First-principles data

When the gas-phase reaction RuCp2 → RuCp + Cp is calculated with ωB97M-V//PBE0-D3(BJ) (remark: not checked against measurements; unsure, as CCSD(T) disagrees), the bond dissociation enthalpy at 298 K is 579.8 kJ mol⁻¹, the ΔG_rxn at 298 K and 1 bar is 508 kJ mol⁻¹, the ΔG_rxn at 500 K and 1 bar is 459 kJ mol⁻¹ and the ΔG_rxn at 700 K and 1 bar is 411 kJ mol⁻¹.